DFT results

PET-OMat-S (machine-learned potential) gives Ga_Zr in AlB2-type B2Zr (1 in 8) a substitution energy of 5.21 eV. GGA-PBEsol gives Sc_Y in Cu2Ir7LaY2 [C2/m] (1 in 6) a substitution energy of 0.22 eV. HSE predicts that Cd_Li (site 1 of 3) in Li2O3Pt [C2/m] (1 in 12) has a substitution energy of 4.34 eV. N12 predicts that Cd_Cu in CuIn2PSe2 [I-4m2] (1 in 5) has a substitution energy of 0.22 eV. r2SCAN+D3(BJ)-ATM predicts that Zn_Bi (6-fold site) in triclinic BiNbO4 (1 in 4) has a substitution energy of 1.49 eV. PET-OMAD-S (machine-learned potential) predicts that Ta_Nb in NbRu3Si2 [P4/mmm] (1 in 4) has a substitution energy of -0.18 eV. HSE predicts that S substituting for Te (3-fold site) in AgTe3I [Pmna] (1 in 24) (remark: doubtful: it includes the strain energy of another functional's geometry) has a substitution energy of 0.21 eV. r²SCAN gives Rb substituting for K in KRuO4 [I41/a] (1 in 4) a substitution energy of 0.06 eV. HSE gives In_Mg in MgO4V2 [I41/amd] (1 in 4) (remark: not the ground state; doubtful: it includes the strain energy of another functional's geometry) a substitution energy of 3.70 eV. SOGGA predicts that Ti_Hf in Al2HfPt4Sc [P-6m2] (1 in 4) has a substitution energy of 0.81 eV. r²SCAN predicts that Na_Mn in D019 GaMn3 [P63/mmc] (1 in 18) (remark: not the ground state) has a substitution energy of 1.40 eV. HSE gives Na_Al in AlO4W [C2/m] (1 in 6) (remark: doubtful: it includes the strain energy of another functional's geometry) a substitution energy of 3.85 eV.